DFT results

| compound | symmetry | functional | bulk modulus B [GPa] |
|---|---|---|---|
| rhombohedral AuGaO2 | R-3m | PET-OMat-S (machine-learned potential) | 151 |
| cubic RuOs3Al4 | Im-3m | PET-OMAD-S (machine-learned potential) | 228 |